Simulation summary

formula	symmetry	case	functional	remark	mean electron mass [m_e]	lab value
Ge3Sc2Se3Te3	#12	at 0.5 GPa	PBE	doubtful: the gap is so narrow that the bands may be inverted	0.58	-
HfZrSn2S8	#6	+2% biaxial strain in the (001) plane	PBE+D3(BJ)	-	0.82	-
ordered Sc0.5In0.5N	#12	+1.6% biaxial strain in the (001) plane	r2SCAN+rVV10	-	0.18	-
Ba3HfTi2O9	#99	-2% uniaxial strain along [001]	r2SCAN+rVV10	-	0.70	-
YCl3	-	isolated sheet, -0.75% biaxial strain in its plane	LDA (VWN)	-	2.25	-
ordered Mg0.25Zn0.75Se	#6	-	PBEsol	-	0.11	-
Al3PN2	Cmc21	-3% uniaxial strain along [001]	PBE	-	0.37	-
In6GaAlN8	P3m1	-4.5% uniaxial strain along [0001], other dimensions held	PBE+D4	-	0.08	-
Ba2Bi2O2Se3	C2/m	+1.5% uniaxial strain along [010], other dimensions held	PBE	-	0.33	-
NaLiTa2O6	#155	-	PBEsol	doubtful	0.59	-
W3MoSe6Te2	#25	-	optB88-vdW	-	0.67	-
MgZnSn2O6	#146	-	PBE	-	0.22	-
GeSb2Se4	#160	-	r2SCAN+rVV10	doubtful: the gap is so narrow that the bands may be inverted	0.61	-
In2GeSiO7	#8	+0.75% uniaxial strain along [100]	PBE+D3(BJ)	-	0.30	-
ordered HfS0.6Se1.4	#8	-	PBE+D3(BJ)	doubtful	0.49	-
ScB5N6	#189	-	revTPSS	doubtful	0.64	-
MgPbO2	#129	-	r2SCAN	-	0.42	-
Ga7P6As	#160	-	LDA	-	0.31	-
MgGaAlO4	#74	-1.6% uniaxial strain along [100]	PBEsol	-	0.33	-
bixbyite In2O3	#206	-1% biaxial strain in the (001) plane	PBEsol	-	0.17	unstrained In2O3 (Ia-3): electron mass = 0.3 m_e (density-of-states)
γ-Si3N4	#227	-	GFN1-xTB (tight binding)	-	1.05	Si3N4 (amorphous): electron mass = 0.5 m_e (film, approximate value)
Bi2STe2	#160	-	revPBE+D3(BJ)	-	0.13	-
ScAlN2O8	#5	-	PBE	doubtful	4.29	-
W4SSe7	P3m1	-	r2SCAN	-	0.50	-